Simulation summary

CaIrIn₄ (space group Pmma)
functional: Ziman's formula (on r²SCAN's electron-phonon coupling, with PBEsol's spin-orbit correction)
d ln ρe-ph/dT at T = 300 K (r2SCAN, SOC-corrected where applicable): 0.347 % per K

ZrReSi (space group P-62m), spin-orbit: if heavy
functional: Ziman's formula (on r²SCAN's electron-phonon coupling, with PBEsol's spin-orbit correction)
d ln ρe-ph/dT at T = 300 K (r2SCAN, SOC-corrected where applicable): 0.392 % per K

Pt4Au5 (space group I4/mmm)
functional: Ziman's formula (on r²SCAN's electron-phonon coupling, with PBEsol's spin-orbit correction)
d ln ρe-ph/dT at T = 300 K (r2SCAN, SOC-corrected where applicable): 0.344 % per K

Sn₃Te₄ (space group R-3m), spin-orbit: if heavy
functional: Ziman's formula (on r²SCAN's electron-phonon coupling, with PBEsol's spin-orbit correction)
d ln ρe-ph/dT at T = 300 K (r2SCAN, SOC-corrected where applicable): 0.340 % per K

AuGeTe (space group Pmn2₁)
functional: Ziman's formula (on r²SCAN's electron-phonon coupling, with PBEsol's spin-orbit correction)
d ln ρe-ph/dT at T = 300 K (r2SCAN, SOC-corrected where applicable): 0.345 % per K

Ti2AsTe2 (space group R-3m)
functional: Ziman's formula (on r²SCAN's electron-phonon coupling, with PBEsol's spin-orbit correction)
d ln ρe-ph/dT at T = 300 K (r2SCAN, SOC-corrected where applicable): 0.370 % per K

HfTiCN (space group R3m)
functional: Ziman's formula (on r²SCAN's electron-phonon coupling, with PBEsol's spin-orbit correction)
d ln ρe-ph/dT at T = 300 K (r2SCAN, SOC-corrected where applicable): 0.469 % per K

CaSc₂Pt₃ (space group P4/mmm)
functional: Ziman's formula (on r²SCAN's electron-phonon coupling, with PBEsol's spin-orbit correction)
d ln ρe-ph/dT at T = 300 K (r2SCAN, SOC-corrected where applicable): 0.345 % per K

Ta2NiAs (space group P21/m)
functional: Ziman's formula (on r²SCAN's electron-phonon coupling, with PBEsol's spin-orbit correction)
d ln ρe-ph/dT at T = 300 K (r2SCAN, SOC-corrected where applicable): 0.359 % per K

Sc₅OsZn₄ (space group R-3m), spin-orbit: if heavy
functional: Ziman's formula (on r²SCAN's electron-phonon coupling, with PBEsol's spin-orbit correction)
d ln ρe-ph/dT at T = 300 K (r2SCAN, SOC-corrected where applicable): 0.364 % per K

VW₇ (space group R-3m)
functional: Ziman's formula (on r²SCAN's electron-phonon coupling, with PBEsol's spin-orbit correction)
d ln ρe-ph/dT at T = 300 K (r2SCAN, SOC-corrected where applicable): 0.379 % per K

BiIn4Se3 (space group I4/mmm)
functional: Ziman's formula (on r²SCAN's electron-phonon coupling, with PBEsol's spin-orbit correction)
d ln ρe-ph/dT at T = 300 K (r2SCAN, SOC-corrected where applicable): 0.341 % per K

Pd₈CuSb₂ (space group Immm)
functional: Ziman's formula (on r²SCAN's electron-phonon coupling, with PBEsol's spin-orbit correction)
d ln ρe-ph/dT at T = 300 K (r2SCAN, SOC-corrected where applicable): 0.348 % per K

Hf4N3 (space group R-3m)
functional: Ziman's formula (on r²SCAN's electron-phonon coupling, with PBEsol's spin-orbit correction)
d ln ρe-ph/dT at T = 300 K (r2SCAN, SOC-corrected where applicable): 0.420 % per K

LaGeBi (space group Cmcm)
functional: Ziman's formula (on r²SCAN's electron-phonon coupling, with PBEsol's spin-orbit correction)
d ln ρe-ph/dT at T = 300 K (r2SCAN, SOC-corrected where applicable): 0.346 % per K

Cu3Au-type ScIr₃
functional: Ziman's formula (on r²SCAN's electron-phonon coupling, with PBEsol's spin-orbit correction)
d ln ρe-ph/dT at T = 300 K (r2SCAN, SOC-corrected where applicable): 0.355 % per K

Th₂Hg₃Sn₃ (space group Pmmm)
functional: Ziman's formula (on r²SCAN's electron-phonon coupling, with PBEsol's spin-orbit correction)
d ln ρe-ph/dT at T = 300 K (r2SCAN, SOC-corrected where applicable): 0.339 % per K